formula & theory & remark & dens. [g/cm³] & Young's modulus [GPa] & average cation coordination number & average bond length [Å] & ΔEf [eV atom⁻¹] \\
\hline
amorphous Si54Ca35La11 oxide & r²SCAN+rVV10 & a learned potential made the glass & 3.245 & 76.3 & 5.18 & 2.092 & -3.24 \\
amorphous Hf81Ti19 oxide & r²SCAN+rVV10 & a learned potential made the glass & 8.480 & 141 & 6.22 & 2.072 & -3.65 \\